SevenNet-0 (machine-learned potential) gives substitutional indium on the magnesium site (In_Mg) (site 2 of 2) in Zn3Mg2S5 (space group R3m, No. 160) (on 1 of 8 sublattice sites) a substitution energy of 1.87 eV.
DFT-LDA gives substitutional phosphorus on the sulfur site (P_S) (next to 2 Zn) in ZnCd2MgS2O2 (space group Amm2, No. 38) (on 1 of 8 sublattice sites) (remark: doubtful: it includes the strain energy of another functional's geometry) a substitution energy of 2.88 eV.
RPBE gives substitutional titanium on the zirconium site (Ti_Zr) in HZO (space group P-4m2, No. 115) (on 1 of 4 sublattice sites) (remark: doubtful: it includes the strain energy of another functional's geometry) a substitution energy of 1.41 eV.
PBE+D3(BJ) gives Cl substituting for Se (site 3 of 4) in W3MoSe8 (space group Pmm2) (1 in 16) a substitution energy of 1.02 eV.
MACE-MPA-0 (machine-learned potential) gives substitutional selenium on the nitrogen site (Se_N) in 2H-aluminum nitride (doped at 1 in 18, biaxially strained by +0.75% in the (0001) plane) a substitution energy of 3.50 eV.
DFT (PBE) gives Sr substituting for Na in NaBaPdH3 (space group P63/mmc) (1 in 6) a substitution energy of -0.02 eV.
r2SCAN meta-GGA gives substitutional oxygen on the chlorine site (O_Cl) (site 2 of 5) in heptascandium decachloride (space group C2/m, No. 12) (on 1 of 20 sublattice sites) (remark: doubtful: it includes the strain energy of another functional's geometry) a substitution energy of -2.36 eV.
DFT (PBEsol) predicts that substitutional selenium on the phosphorus site (Se_P) in AlInPAs (space group Pmm2, No. 25) (on 1 of 8 sublattice sites) has a substitution energy of 0.52 eV.
PBE+D3(BJ) gives Ta substituting for W (site 1 of 2) in WMoS3Se (space group P3m1) (1 in 6) a substitution energy of -0.54 eV.
r²SCAN+D3(BJ) gives S substituting for Cl in CsKHCl (space group P4mm) (1 in 8) (remark: doubtful: it includes the strain energy of another functional's geometry) a substitution energy of 3.18 eV.
DFT (PBEsol) predicts that substitutional tin on the aluminum site (Sn_Al) in B2 iron monoaluminide (on 1 of 16 sublattice sites) (remark: doubtful: it includes the strain energy of another functional's geometry) has a substitution energy of 1.19 eV.
PBE+D3(BJ) predicts that substitutional rhenium on the molybdenum site (Re_Mo) (site 3 of 4) in Mo4S7Se (space group P3m1, No. 156) (on 1 of 16 sublattice sites) has a substitution energy of 1.63 eV.
DFT (PBEsol) gives substitutional germanium on the gallium site (Ge_Ga) (site 1 of 2) in Al3GaN4 (space group Cm, No. 8) (on 1 of 4 sublattice sites) a substitution energy of 2.79 eV.
DFT (PBE) gives substitutional lithium on the zinc site (Li_Zn) in SnZn4SiO8 (space group I-4, No. 82) (on 1 of 8 sublattice sites) (remark: doubtful: it includes the strain energy of another functional's geometry) a substitution energy of 0.64 eV.
DFT (PBE) gives substitutional antimony on the arsenic site (Sb_As) (next to 2 Al and 2 Ga) in AlGa2As3 (space group P2, No. 3) (on 1 of 12 sublattice sites) a substitution energy of 0.68 eV.
SevenNet-0 (machine-learned potential) gives N substituting for O (next to 1 Sc and 2 Ta) in ScTaO4 (space group I-4m2) (1 in 20) a substitution energy of 4.80 eV.
TPSS predicts that substitutional bromine on the chlorine site (Br_Cl) in a sheet of cadmium chloride (on 1 of 24 sublattice sites) (remark: doubtful: it includes the strain energy of another functional's geometry) has a substitution energy of 0.25 eV.
PET-OMAD-S (machine-learned potential) predicts that substitutional zinc on the germanium site (Zn_Ge) (site 4 of 4) in W5Ge4Si6 (space group P1, No. 1) (on 1 of 8 sublattice sites) has a substitution energy of 0.38 eV.
PET-OMat-S (machine-learned potential) predicts that substitutional bismuth on the germanium site (Bi_Ge) (site 1 of 3) in SnGe3Si2N8 (space group Pm, No. 6) (on 1 of 6 sublattice sites) has a substitution energy of 4.27 eV.
DFT (PBEsol) predicts that substitutional lead on the aluminum site (Pb_Al) (site 2 of 3) in AlGaP2 (space group P3m1, No. 156) (on 1 of 9 sublattice sites) has a substitution energy of 2.48 eV.
r2SCAN meta-GGA gives substitutional palladium on the nickel site (Pd_Ni) in NiPt2Fe (space group P4/mmm, No. 123) (on 1 of 8 sublattice sites) (remark: not the ground state; doubtful: it includes the strain energy of another functional's geometry) a substitution energy of 0.24 eV.
PET-OMat-S (machine-learned potential) predicts that substitutional bismuth on the tellurium site (Bi_Te) (site 3 of 3) in W2SeTe3 (space group P3m1, No. 156) (on 1 of 12 sublattice sites) (remark: doubtful: it includes the strain energy of another functional's geometry) has a substitution energy of 1.26 eV.
DFT (PBE) gives substitutional cobalt on the iron site (Co_Fe) in Al5Cu4Fe (space group P4/mmm, No. 123) (on 1 of 4 sublattice sites) (remark: doubtful: it includes the strain energy of another functional's geometry) a substitution energy of -0.31 eV.
r²SCAN+rVV10+SOC gives substitutional cadmium on the sodium site (Cd_Na) in In3SrNaP4 (space group P-43m, No. 215) (on 1 of 4 sublattice sites) (remark: doubtful: it includes the strain energy of another functional's geometry) a substitution energy of 0.92 eV.
MS2 predicts that substitutional selenium on the arsenic site (Se_As) (site 2 of 3) in Be4Ca2As3P (space group P1, No. 1) (on 1 of 15 sublattice sites) (remark: doubtful: it includes the strain energy of another functional's geometry) has a substitution energy of 0.02 eV.
DFT (PBEsol) predicts that Al substituting for Ge in SnGeO4 (space group Pc) (1 in 4) has a substitution energy of -0.59 eV.
r2SCAN meta-GGA gives substitutional potassium on the silver site (K_Ag) in silver tetrafluoroaurate (space group Fmmm, No. 69) (on 1 of 4 sublattice sites) a substitution energy of -3.96 eV.
SevenNet-l3i5 (machine-learned potential) predicts that substitutional tin on the scandium site (Sn_Sc) in AlIn2ScO6 (space group R3, No. 146) (on 1 of 4 sublattice sites) has a substitution energy of 5.39 eV.
WC gives substitutional arsenic on the selenium site (As_Se) in Mg3S2Se (space group P-3m1, No. 164) (on 1 of 4 sublattice sites) (remark: doubtful: it includes the strain energy of another functional's geometry) a substitution energy of 2.42 eV.
TPSS gives substitutional lead on the aluminum site (Pb_Al) in C15 Al2Ca (on 1 of 16 sublattice sites) (remark: doubtful: it includes the strain energy of another functional's geometry) a substitution energy of 0.41 eV.
DFT-LDA gives substitutional bismuth on the tellurium site (Bi_Te) in SnPbSTe (space group R3m, No. 160) (on 1 of 7 sublattice sites) (remark: doubtful) a substitution energy of 0.94 eV.
r²SCAN+SOC gives substitutional germanium on the antimony site (Ge_Sb) in γ-magnesium silver antimonide (on 1 of 8 sublattice sites) (remark: doubtful: it includes the strain energy of another functional's geometry) a substitution energy of 0.53 eV.